DFT results

Q: What does r2SCAN+rVV10 give for polar Pca2₁ HfO2 containing Sc on 6.25% of cation sites together with compensating O-site vacancies on 1.56% of O sites ((001) thin film under +3% biaxial strain, one quasirandom Hf30Sc2O63 supercell)?
A: The average transverse effective charge Z*T of Sc is 3.89 e, the average transverse effective charge Z*T of Hf is 5.17 e and the average transverse effective charge Z*T of O is -2.58 e.

Q: What does r2SCAN+rVV10 give for polar Pca2₁ ZrO2 containing Sc on 6.25% of cation sites together with compensating O-site vacancies on 1.56% of O sites ((001) thin film under 0% biaxial strain, one quasirandom Zr30Sc2O63 supercell)?
A: The average transverse effective charge Z*T of Sc is 3.95 e, the average transverse effective charge Z*T of Zr is 5.35 e and the average transverse effective charge Z*T of O is -2.67 e.

Task: estimate the r2SCAN+rVV10 result for polar orthorhombic (Pca21) ZrO2 with Sc on 18.8% of the cation sites and compensating vacancies on 4.69% of the O sites (stress-free, one quasi-random Zr26Sc6O61 cell) (remark: a more distorted form of the stress-free polar phase is lower).
Answer: average transverse effective charge Z*T of Sc 3.89 e, average transverse effective charge Z*T of Zr 5.30 e and average transverse effective charge Z*T of O -2.64 e